First-principles data

## Li4Zn(NH2)6 in C222_1
r2SCAN+SOC results
r2SCAN gap with the coupling: 3.36 eV

## ZrRhPdIn in F-43m
DFT (r2SCAN) results
nearest neighbours (Rh–In): 2.83 Å
nearest neighbours (Zr–Pd): 2.83 Å

## NiPd5Se in P4/mmm
DFT (r2SCAN) results
plasma frequency: 2.81 eV
rms Fermi velocity: 3.40 ×10⁵ m/s
resistivity times mean free path: 24.6 ×10⁻¹⁶ Ω m²
lowest plasma frequency: 2.51 eV
highest plasma frequency: 3.32 eV
resistivity times mean free path along best axis: 20.5 ×10⁻¹⁶ Ω m²

## Cu2MnGeTe2S2 in C2
r2SCAN+SOC results
magnetic anisotropy constant: 0.25 MJ/m³
magnetic anisotropy energy: 0.29 meV per magnetic atom

## AuSbO3 in C2/m
DFT (r2SCAN) results
electrons per atom (filled shells, Au 5d): 9.5
band centre from the Fermi level (filled shells, Au 5d): -2.90 eV
electrons per atom (filled shells, Sb 5s): 0.7
band centre from the Fermi level (filled shells, Sb 5s): -10.45 eV
electrons per atom (filled shells, Sb 5p): 1.1
band centre from the Fermi level (filled shells, Sb 5p): -6.96 eV

## Ca3PdPt2 in Cmmm
DFT (r2SCAN) results
mean Bader charge (Ca): 1.36 e
mean Bader charge (Pd): -1.11 e
mean Bader charge (Pt): -1.48 e

## NbO2I in Pnma
r2SCAN+rVV10 results
calculated least direct gap: 1.30 eV
calculated band gap with spin-orbit coupling: 1.11 eV

## Fr3Cd2Cl7 in I4/mmm
r2SCAN+rVV10 results
hole mass (in the ab plane): 1.3 m_e